Calculated properties

Q: What does r2SCAN+rVV10 give for (cyclopentadienyl)tris(dimethylamido)zirconium adsorbed on a full inhibitor layer of (dimethylamino)trimethylsilane (bound by SiMe3(NMe2) → SiC5H14N* + ½ H2; 2.0 per nm²) on bare W(110) (1.48 nm² cell)?
A: The closest approach of the molecule's Zr to any inhibitor H atom is 3.30 Å, the h(Zr) of the precursor above the uppermost heavy atom of the unperturbed layer is 2.4 Å and the net charge of the adsorbed molecule by Bader charge analysis is 0.01 e.